Q: What does HISS give for H interstitial near the amorphous HfO2/amorphous SiO2 interface (0.4 Å into the amorphous SiO2 from interface 2, bonded to 1 O at charge +1, bonded to 1 Si at charge -1) (remark: one site in one model; not converged with the cell's size; its depth differs with its charge; the same calculation in HSE06 missed its lab check)?
A: The Fermi level above the amorphous HfO2 VBM at which charge states +1 and -1 have equal formation energy is 4.29 eV.

Task: estimate the r²SCAN result for cubic TaN (tantalum nitride) in #225 (in shear on (110) along [1-10], other stresses relaxed) (remark: in r2SCAN the structure is unstable, or nearly so, even before it's strained).
Answer: shear stress (true) at 14% applied shear strain 22.8 GPa and shear stress (true) at 17.5% applied shear strain 21.6 GPa